Computed values

r2SCAN meta-GGA run on orthorhombic AuC₂N₃ (space group Cmcm, #63) finished: average electron effective mass = 0.29 m0
DFT (PBEsol) run on 2H-YCuO₂ (space group P6₃/mmc, #194), +2.4% biaxial strain in the (10-10) plane, other dimensions held finished: average electron effective mass = 0.70 m0
revTPSS run on mixed-valence perovskite CsAuBr₃ finished: average electron effective mass = 0.18 m0
rev-vdW-DF2 run on rhombohedral ordered Sc₂Se₁.₅Te₁.₅ (space group R3̄m, #166), +1.5% biaxial strain in the (0001) plane finished: average electron effective mass = 0.59 m0
HSE06 hybrid DFT run on trigonal RhC₆N₆H₃ (space group P3̄1m, #162), +1.2% biaxial strain in the (0001) plane finished: average electron effective mass = 2.19 m0
r2SCAN meta-GGA run on monoclinic KSb (space group P2₁/c, #14) finished: average electron effective mass = 0.44 m0
r²SCAN+rVV10 run on monoclinic LaInCdTeSe₂ (space group Pm, #6) finished: average electron effective mass = 0.31 m0
DFT-LDA run on tetragonal CdAl₂Te₄ (space group P4̄2m, #111) finished: average electron effective mass = 0.27 m0
N12 run on orthorhombic C₁₄H₈Se₂ (space group Pbca, #61), at 2 GPa finished: average electron effective mass = 2.01 m0
DFT (PBEsol) run on tetragonal SrCuSF (space group P4/nmm, #129) finished: average electron effective mass = 0.32 m0
DFT (PBEsol) run on monoclinic K₂AcBiS₄ (space group P2/m, #10), on the lattice of K2AcBiSe4 finished: average electron effective mass = 0.35 m0
DFT (PBEsol) run on HgZn4S2Te3 (space group Cm), -1.5% biaxial strain in the (001) plane finished: average electron effective mass = 0.08 m0